First-principles data

| compound | symmetry | case | functional | result |
|---|---|---|---|---|
| CdIn2S4 | I41/amd | P substituting for S (P_{S}), 1 in 16 | DFT (PBE) | lattice constant a 7.783 Å; lattice constant c 11.09 Å; mean distance from the doped site to its 4 nearest neighbours 2.621 Å; change in volume per atom 0.388 % |
| Si4Sn3Ge | P-43m | Sb substituting for Sn, 16.7% Sb | r2SCAN meta-GGA | lattice constant a 5.911 Å; mean distance from the doped site to its 4 nearest neighbours 2.639 Å; change in volume per atom 0.617 % |